DFT results

Compound & Symmetry & Case & Method & Density of states within about 0.4 eV of the Fermi level [states/eV per atom] \\
\hline
Ti2Ga & I4/mmm & W substituting for Ti, 1 in 18 & r²SCAN+SOC & 0.734 \\